Simulation summary

Compound; Space group; System; Functional; Result
rhombohedral Hf2AuAl3; R-3m; biaxially strained by +2.4% in the (11-20) plane; DFT (PBEsol); density of states within about 0.2 eV of the Fermi energy 0.688 states/eV per atom
tetragonal Cd3BN3; P4/mmm; [100] axis strained uniaxially by +1%; WC; volume per atom 13.4 Å³/atom
NbSe2; -; ultrathin sheet; DFT (PBEsol); density of states within about 0.2 eV of the Fermi energy 0.868 states/eV per atom
orthorhombic Al3PAsSb; Imm2; cell parameters taken from Ga3PAsSb; r2SCAN meta-GGA; "Voigt–Reuss–Hill shear modulus 42.00 GPa; VRH-averaged elastic modulus E 106.4 GPa; isotropic Poisson ratio (VRH) 0.267; longitudinal acoustic velocity (polycrystalline average) 6.061 km s⁻¹; transverse wave speed c_T in a polycrystalline solid 3.420 km s⁻¹"